{"compound": "amorphous In-Ga-Zn-O (In:Ga:Zn = 3:1:1)", "system": "In atom (bonded to 5 O at 2.07 to 2.26 Å), defect-free, quenched sample 1", "method": "LAK on r2SCAN geometries", "remark": "such values missed their lab check, which had only other elements; a learned potential made the glass", "¹¹⁵In quadrupole coupling C_Q (eQV_zz/h) [MHz]": 181}
{"compound": "Ge-Ge scission by OH⁻(aq) (Ge model cluster: Ge(GeH3)2(OH)-GeH3)", "system": "3 further explicit waters, etchant at 1 mol/L, associative path", "method": "LC-ωPBE-D3(BJ)/SMD//B3LYP-D4", "remark": "this method missed its lab check; ωB97M-V's barriers for Ge and SiGe are far above those from measured etch rates", "Gibbs free energy barrier at 25 °C (largest rise from the reactants or any preceding minimum) [kJ/mol]": 94.0, "common logarithm of the transition-state theory (TST) rate per bond per second in 1 molar etchant at 25 °C": -3.7}
{"compound": "HF-induced splitting of GeF3-SnH3 (GeSn model cluster) at its Ge–Sn bond under aqueous conditions", "system": "3 further explicit waters, etchant at 1 mol/L, associative path", "method": "r2SCAN-D4/SMD//B3LYP-D4", "remark": "this method missed its lab check; in ωB97M-V/SMD it lies below a neighboring minimum, so is no barrier from that side", "TS4 Gibbs energy ΔG referenced to the separate reactants at 25 °C (transfer of hydrogen) [kJ/mol]": 142.1, "Gibbs energy change from the isolated reactants to the fifth transition state (H transfer) at 25 °C [kJ/mol]": 137.9}
{"compound": "clean Cu(111)", "system": "reaction C4H10O3P* → C4H10O2P* + O* at a full inhibitor layer of butylphosphonic acid (bound by BuPO3H2 → PC4H10O3* + ½ H2; 5.4 per nm²), 1.48 nm² cell", "method": "transition-state theory on rev-vdW-DF2//r2SCAN+rVV10", "remark": "r2SCAN+rVV10 missed its lab check on layers' densities and losses; faster ways of decomposing weren't searched; other bonds change too; the product can fall back, so it assumes a further step that takes 1 s; the products may lie far above their lowest places", "log10 of the net rate per site in s⁻¹ at 150 °C, ignoring competing reactions": -24.3, "log10 of the net rate per site in s⁻¹ at 250 °C, ignoring competing reactions": -19.6, "log10 of the net rate per site in s⁻¹ at 350 °C, ignoring competing reactions": -16.5, "log10 of the net rate per site in s⁻¹ at 450 °C, ignoring competing reactions": -14.2}
{"compound": "near-interfacial (V_O + NH) defect in a-SiO2/a-InGaZnO4 heterostructure model 2", "system": "1.7 Å into the amorphous SiO2 from interface 1", "method": "HSE", "remark": "one site in one model; a nearby site is lower; a lower state of another sort isn't counted; includes a wider rearrangement of the stack; not checked against measurements", "EB vs. free NH radical, positive if bound, constant charge +1 [eV]": 5.41}
{"compound": "short-circuited TaC(111)/Hf0.5Zr0.5O2(001)/TaC(111) capacitor with a polar Pca2_1 film and Ta-terminated electrodes", "system": "8 cation planes thick, ordered alloy, rock-salt TaC strained to fit the film, abrupt single-domain model, polarization counted from cubic fluorite", "method": "TASK on r2SCAN+rVV10 geometries", "remark": "the same calculation in HSE06 missed its lab check", "conduction-band offset from the electrode Fermi level (P away from the interface) [eV]": 1.37, "n-type SBH (polarization into the interface) [eV]": 1.99, "φBp at the interface where P points from the electrode into the film [eV]": 3.99, "hole injection barrier at the electrode to which the polarization points [eV]": 3.37}
{"compound": "amorphous In-Ga-Zn-O (In:Ga:Zn = 10:1:1)", "system": "O atom (of a hydroxyl; neighbours Ga at 1.89 Å (which has 5 O), In at 2.18 Å (5 O); H at 0.976 Å; 0.98 Å from the defect) at interstitial H (charge -1; as a hydroxyl; nearest metals Zn at 2.3 Å, Ga at 2.4 Å, In at 2.6 Å, In at 2.6 Å and In at 2.9 Å)", "method": "HSE06 ΔSCF on r2SCAN geometries", "remark": "a learned potential made the glass; it may ionize in a larger cell; metals trap two of the electrons, and in HSE06 such forms are almost never as stable as charge +1; includes a lasting rearrangement of the glass; without the cell's charged background, about 0.2 eV higher per unit of positive charge", "O 1s core-level binding energy shift relative to the O average in the defect-free film [eV]": 1.78}
{"compound": "clean silicon (100) surface with p(2×2) ordering of buckled dimers", "system": "AsH3 adsorbed, 1.18 nm² cell", "method": "r2SCAN+rVV10", "shortest As–Si distance between the molecule and the surface (As in the molecule, Si in the surface) [Å]": 2.42}
{"compound": "metal-insulator-metal stack of monoclinic (010) ZrO2 with (001) TiN electrodes and an additional oxygen dose of 5.5 × 10¹⁴ atoms/cm²", "system": "N vacancy (in the electrode's outer plane; nearest its centre are O at 0.1 Å, Ti at 2.1 Å and Ti at 2.1 Å) in a stack", "method": "PBEsol on r2SCAN geometries", "remark": "atoms' shifts narrowly missed their lab check; one small model of the interface; includes a wider rearrangement of the stack; atoms move off their sites", "change in initial-state N 1s binding energy caused by the defect at one atom 2.8 Å from its centre [eV]": 0.03, "change in initial-state O 1s binding energy caused by the defect at one atom 2.9 Å from its centre [eV]": -0.10, "defect-induced initial-state N 1s binding-energy shift averaged over 2 atoms 2.9 Å from the defect center (lower-valued of 2 site types at that distance) [eV]": 0.03, "change in N 1s binding energy on introducing the defect (initial-state model, single atom, higher in value of 2 kinds of site 2.9 Å from the defect centre) [eV]": 0.17, "initial-state N 1s core-electron binding energy shift (ΔCEBE) induced by the defect on one atom lying 3.0 Å from its centre, the lower in value of 2 classes at that radius [eV]": 0.00, "change in N 1s binding energy on introducing the defect (initial-state model, single atom, higher in value of 2 kinds of site 3.0 Å from the defect centre) [eV]": 0.06}
{"compound": "gaseous RhBr⁻", "system": "anion of: rhodium monobromide", "method": "ωB97M-V//ωB97X-D3(BJ)", "2S+1 (ground state)": 2}
{"compound": "amorphous In-Ga-Zn oxide (In:Ga:Zn = 1:2:1)", "system": "O atom (bonded to 1 In, 1 Ga and 2 Zn; 3.26 Å from the defect) at interstitial H (charge -1; as a hydroxyl; nearest metals Ga at 2.5 Å, Ga at 2.6 Å, Ga at 2.9 Å, Ga at 3.0 Å and Zn at 3.2 Å)", "method": "LAK on r2SCAN geometries", "remark": "such values missed their lab check; a learned potential made the glass; metals trap two of the electrons, and in HSE06 such forms are almost never as stable as charge +1", "¹⁷O quadrupolar coupling constant C_Q [MHz]": -1.42}
{"compound": "amorphous In-Ga-Zn oxide (In:Ga:Zn = 3:2:1)", "system": "O atom (bonded to 3 In and 1 Zn at 2.04 to 2.23 Å), defect-free, quenched sample 1", "method": "HSE06 on r2SCAN geometries", "remark": "such values missed their lab check; a learned potential made the glass", "¹⁷O quadrupolar coupling constant C_Q [MHz]": 1.42}
{"compound": "gaseous Zr(NH2)(NMe2)3", "method": "PBE0-D3(BJ)", "magnitude of the dipole moment [D]": 0.42, "HOMO level [eV]": -5.82, "computed HOMO-LUMO separation [eV]": 5.48, "E_ZPE [kJ/mol]": 702.2, "standard entropy S° at 298 K [J/(mol K)]": 582, "harmonic wavenumber of the most intense infrared absorption [1/cm]": 2962}
{"compound": "bare Ru(0001)", "system": "dichlorodimethylsilane adsorbed, 1.01 nm² cell", "method": "optB88-vdW//r2SCAN+rVV10", "remark": "not checked against measurements", "adsorption energy for molecular (undissociated) adsorption, negative if favourable [eV]": -0.73}
{"compound": "WC", "space_group": "P-6m2", "system": "randomly distributed C vacancies, 11.8 per 100 lattice sites, or 24% of the C sites, atoms at rest, averaged over directions", "method": "PBEsol + Kubo-Greenwood", "remark": "not checked against measurements", "residual resistivity ρ0 [micro-ohm cm]": 164, "residual electrical resistivity normalized by defect concentration [μΩ cm per % of sites]": 14}
{"compound": "polar orthorhombic (Pca21) Hf0.5Zr0.5O2 with Cd on 6.25% of the cation sites and compensating vacancies on 3.12% of the O sites", "system": "stress-free, one quasi-random Hf15Zr15Cd2O62 cell", "method": "r2SCAN+rVV10", "remark": "not checked against measurements", "Hill average of the bulk modulus, KH [GPa]": 210, "Hill-averaged shear modulus [GPa]": 99}